formula; space group; system; functional; remark; result
Nb-Ag compound NbAg; Cmme; constrained to the WAg lattice; DFT-PBEsol; -; "average nearest-neighbor distance 2.717 Å; ⟨d⟩ from the Nb site to its 14 NNs 2.947 Å"
MgZnO2; Cm; +4.5% shear strain between [100] and [010]; DFT-PBE; -; "average nearest-neighbor distance 1.990 Å; minimum first-shell coordination distance d_min of Zn 1.994 Å; longest Zn bond length in the first coordination shell 2.022 Å"
hafnium tin oxide HfSnO4; Cmmm; [010], [001] shear strain component = +4.5%; DFT-PBEsol; -; "average nearest-neighbor distance 2.061 Å; minimum first-shell coordination distance d_min of O 2.054 Å"
ZnTeO4; -; free-standing 2D crystal, constrained to the ZnWO4 lattice; DFT-PBEsol; -; "average nearest-neighbor distance 1.890 Å; thickness between the outermost atoms 4.493 Å; ⟨d⟩ from the Te site to its 4 NNs 1.896 Å"
Rb-Au compound RbAu; Pm-3m; (001)-plane biaxial strain: -4.5%, cell clamped out of plane; DFT-PBEsol; -; "average nearest-neighbor distance 3.382 Å; minimum first-shell coordination distance d_min of Rb 3.382 Å; longest Rb bond length in the first coordination shell 3.382 Å"
PbSi4C5; R3m; constrained to the GeSi4C5 lattice; DFT-PBE; -; "average nearest-neighbor distance 1.854 Å; ⟨d⟩ from the Pb site to its 4 NNs 2.112 Å"
gallium telluride GaTe; -; free-standing 2D crystal; DFT-PBEsol; -; "average nearest-neighbor distance 2.548 Å; thickness between the outermost atoms 4.960 Å; lattice parameter along the a axis 4.067 Å; ⟨d⟩ from the Te site to its 3 NNs 2.668 Å"
Ti-Cu-Al compound Ti2CuAl; P4/mmm; [001], [110] shear strain component = +1.8%; DFT-r2SCAN; -; "average nearest-neighbor distance 2.709 Å; minimum first-shell coordination distance d_min of Ti 2.653 Å; longest Ti bond length in the first coordination shell 2.856 Å"
Cd4GeSiO8; P3m1; constrained to the Zn4GeSiO8 lattice; DFT-PBEsol; -; "average nearest-neighbor distance 1.790 Å; ⟨d⟩ from the Cd site to its 6 NNs 2.164 Å"
ordered Ga0.375Al0.625N; Cm; (001)-plane biaxial strain: -1.5%, cell clamped out of plane; DFT-PBEsol; -; "average nearest-neighbor distance 1.882 Å; minimum first-shell coordination distance d_min of Al 1.869 Å; longest Al bond length in the first coordination shell 1.891 Å"
B2NAs; C2/m; on the lattice of B2NP; r2SCAN+rVV10; doubtful: the cells may differ in a second way, such as a distortion that only some of them made, so their differences needn't come from the stated change; "average nearest-neighbor distance 1.606 Å; ⟨d⟩ from the As site to its 3 NNs 2.069 Å"
Co-Cu-Al compound CoCuAl2; Cmme; (001)-plane biaxial strain: +3%, cell clamped out of plane; DFT-PBE; -; "average nearest-neighbor distance 2.512 Å; minimum first-shell coordination distance d_min of Co 2.504 Å; longest Co bond length in the first coordination shell 3.133 Å"
gold phosphide Au2P3; C2/m; +1.6% axial strain along [010] at fixed cross-section; DFT-PBEsol; -; "average nearest-neighbor distance 2.274 Å; minimum first-shell coordination distance d_min of Au 2.351 Å; longest Au bond length in the first coordination shell 2.360 Å"
FeSe; -; sheet, +1.5% biaxial strain in its plane; DFT-PBE; doubtful; "average nearest-neighbor distance 2.307 Å; thickness between the outermost atoms 2.712 Å; minimum first-shell coordination distance d_min of Fe 2.307 Å; longest Fe bond length in the first coordination shell 2.640 Å"
Ni-Al compound NiAl; R-3m; constrained to the NiPt lattice; DFT (LDA); -; "average nearest-neighbor distance 2.580 Å; ⟨d⟩ from the Al site to its 12 NNs 2.623 Å"
double perovskite Cs2AgInF6; -; +3% axial strain along [001] at fixed cross-section; DFT-r2SCAN; -; "average nearest-neighbor distance 2.354 Å; minimum first-shell coordination distance d_min of Ag 2.431 Å; longest Ag bond length in the first coordination shell 2.564 Å"
TaNbP2; Pmm2; -3% biaxial strain in the (001) plane, other dimensions held; DFT-PBEsol; -; "average nearest-neighbor distance 2.465 Å; minimum first-shell coordination distance d_min of P 2.462 Å; longest P bond length in the first coordination shell 2.471 Å"
hafnium nickel silicide HfNi2Si2; I4/mmm; (001)-plane biaxial strain: +2.4%, cell clamped out of plane; DFT-PBE; -; "average nearest-neighbor distance 2.426 Å; minimum first-shell coordination distance d_min of Si 2.293 Å; longest Si bond length in the first coordination shell 2.340 Å"
V-Re-Co-Ga compound V2Re3CoGa2; R3m; constrained to the V2Mn3CoGa2 lattice; DFT-PBEsol; -; "average nearest-neighbor distance 2.424 Å; avg. 1NN shell distance (Re site) 2.550 Å"
yttrium scandium tantalum oxide YScTa2O8; C2; [100], [010] shear strain component = +2.25%; DFT (LDA); -; "average nearest-neighbor distance 1.947 Å; minimum first-shell coordination distance d_min of O 1.864 Å; longest O bond length in the first coordination shell 1.956 Å"
In2AlAsSb2; F222; (001)-plane biaxial strain: +3%, cell clamped out of plane; DFT-PBEsol; -; "average nearest-neighbor distance 2.852 Å; minimum first-shell coordination distance d_min of Al 2.842 Å; longest Al bond length in the first coordination shell 3.171 Å"
Cd2SSe; P-4m2; +4.5% biaxial strain in the (001) plane, other dimensions held; DFT-PBEsol; -; "average nearest-neighbor distance 2.640 Å; minimum first-shell coordination distance d_min of S 2.620 Å; longest S bond length in the first coordination shell 2.620 Å"
wurtzite MgTe; -; (0001)-plane biaxial strain: -3.6%, cell clamped out of plane; DFT-PBEsol; -; "average nearest-neighbor distance 2.719 Å; minimum first-shell coordination distance d_min of Mg 2.719 Å; longest Mg bond length in the first coordination shell 2.733 Å"
lanthanum scandium aluminum oxide La2ScAlO6; I4/m; +2% axial strain along [100] at fixed cross-section; DFT-PBEsol; -; "average nearest-neighbor distance 2.038 Å; minimum first-shell coordination distance d_min of O 1.882 Å; longest O bond length in the first coordination shell 2.096 Å"